First-principles data

Calculations on SrBiSe2 in R-3m with r²SCAN+rVV10 yield a theoretical density of 6.40 g/cm³, a decomposition energy (negative if stable) of 247 meV per atom, a crystal binding energy relative to isolated atoms of 3.59 eV per atom and a DOS at the Fermi level of 0.57 per eV per atom.
With r²SCAN+rVV10, we obtain for Ca5Te3 in P4/nmm, No. 129 a theoretical density of 3.42 g/cm³, a decomposition energy (negative if stable) of 46 meV per atom, a crystal binding energy relative to isolated atoms of 3.72 eV per atom and a DOS at the Fermi level of 0.15 per eV per atom.
Calculations on Sr3As2S6 in R3c, No. 161 with optB86b-vdW yield a theoretical density of 3.69 g/cm³ and a decomposition energy (negative if stable) of 24 meV per atom.
With r2SCAN meta-GGA, we obtain for Mn8TaSi7N16 in I-4, No. 82 a theoretical density of 5.00 g/cm³, a decomposition energy (negative if stable) of 48 meV per atom and a crystal binding energy relative to isolated atoms of 5.46 eV per atom.
With r²SCAN+rVV10, we obtain for K2Pt2V2OS7 in Pmn21, No. 31 a theoretical density of 3.97 g/cm³, a decomposition energy (negative if stable) of 93 meV per atom and a crystal binding energy relative to isolated atoms of 4.54 eV per atom.
With DFT (PBEsol), we obtain for Tc9Al8Ge10 in I4mm a theoretical density of 7.98 g/cm³, a decomposition energy (negative if stable) of 15 meV per atom and a DOS at the Fermi level of 0.20 per eV per atom.
Calculations on Li3Cu2Al3Se6I2 in I-43m with r²SCAN+rVV10 yield a theoretical density of 4.23 g/cm³, a decomposition energy (negative if stable) of 48 meV per atom and a crystal binding energy relative to isolated atoms of 3.69 eV per atom.
With r²SCAN+rVV10, we obtain for Ba4Ir6O19 in I23, No. 197 a theoretical density of 8.04 g/cm³, a decomposition energy (negative if stable) of 7 meV per atom and a crystal binding energy relative to isolated atoms of 5.35 eV per atom.
With r2SCAN meta-GGA, we obtain for Ti2AgC in R-3m, No. 166 a theoretical density of 6.33 g/cm³, a crystal binding energy relative to isolated atoms of 5.49 eV per atom and a DOS at the Fermi level of 0.662 per eV per atom.
Calculations on Rb3VSe4 in Pnma, No. 62 with r²SCAN+rVV10 yield a theoretical density of 3.90 g/cm³, a decomposition energy (negative if stable) of -67 meV per atom and a crystal binding energy relative to isolated atoms of 3.54 eV per atom.
With r²SCAN+rVV10, we obtain for CuInZr2S6 in P21/m a theoretical density of 4.27 g/cm³, a decomposition energy (negative if stable) of 52 meV per atom and a crystal binding energy relative to isolated atoms of 5.00 eV per atom.
Calculations on GeAs2O7 in Pnn2, No. 34 with r²SCAN+rVV10 yield a theoretical density of 4.37 g/cm³, a decomposition energy (negative if stable) of 61 meV per atom and a crystal binding energy relative to isolated atoms of 4.41 eV per atom.
With r²SCAN+rVV10, we obtain for CsScTe4 in C2/m a theoretical density of 5.19 g/cm³, a decomposition energy (negative if stable) of 79 meV per atom and a crystal binding energy relative to isolated atoms of 3.44 eV per atom.
With r²SCAN+U, we obtain for K2FeO4 in Pnma, No. 62 a theoretical density of 2.89 g/cm³ and a decomposition energy (negative if stable) of 73 meV per atom. As measured, it has a density of 2.829 g/cm³.
Calculations on kilchoanite (Ca3Si2O7) with r2SCAN meta-GGA yield a theoretical density of 3.00 g/cm³, a decomposition energy (negative if stable) of 1 meV per atom and a crystal binding energy relative to isolated atoms of 6.26 eV per atom. Experiment gives it a density of 2.99 g/cm³ (kilchoanite, measured specific gravity).
Calculations on Rb6Pb6Ti4Si2O21 in P-31m, No. 162 with r2SCAN meta-GGA yield a theoretical density of 5.25 g/cm³, a decomposition energy (negative if stable) of 2 meV per atom and a crystal binding energy relative to isolated atoms of 5.18 eV per atom.
Calculations on Ga10O14S in C2/m, No. 12 with r2SCAN meta-GGA yield a theoretical density of 5.79 g/cm³, a decomposition energy (negative if stable) of 40 meV per atom and a crystal binding energy relative to isolated atoms of 4.81 eV per atom.
Calculations on fcc Pt (ISPIN = 1) with r2SCAN meta-GGA yield a theoretical density of 21.19 g/cm³, a crystal binding energy relative to isolated atoms of 5.68 eV per atom and a DOS at the Fermi level of 1.916 per eV per atom. Measurements on Pt (Fm-3m) find a cohesive energy of 564.6 kJ/mol, or 5.852 eV per atom. Measurements on Pt (fc cubic, Fm-3m) find a density of 21.5 g/cm³ (293 K).
With r²SCAN+U, we obtain for ZnV7O17 in C2/m, No. 12 a theoretical density of 3.18 g/cm³ and a decomposition energy (negative if stable) of 20 meV per atom.
With r2SCAN meta-GGA, we obtain for Pt2B in P63/mmc, No. 194 a theoretical density of 17.41 g/cm³, a decomposition energy (negative if stable) of 65 meV per atom, a crystal binding energy relative to isolated atoms of 6.07 eV per atom and a DOS at the Fermi level of 0.62 per eV per atom.
Calculations on Yb2HfTa2C5 in R-3m with r2SCAN meta-GGA yield a theoretical density of 12.42 g/cm³, a decomposition energy (negative if stable) of 107 meV per atom, a crystal binding energy relative to isolated atoms of 6.99 eV per atom and a DOS at the Fermi level of 0.64 per eV per atom.
With r2SCAN meta-GGA, we obtain for Li7Zn4GaN6 in C222, No. 21 a theoretical density of 4.53 g/cm³, a decomposition energy (negative if stable) of 11 meV per atom and a crystal binding energy relative to isolated atoms of 3.16 eV per atom.
Calculations on Pt3BiSb2 in Cmcm, No. 63 with DFT (PBEsol) yield a theoretical density of 13.50 g/cm³ and a DOS at the Fermi level of 0.45 per eV per atom.
Calculations on Ba6Mg7F26 in Immm, No. 71 with r²SCAN+rVV10 yield a theoretical density of 4.72 g/cm³, a decomposition energy (negative if stable) of 0 meV per atom and a crystal binding energy relative to isolated atoms of 5.32 eV per atom.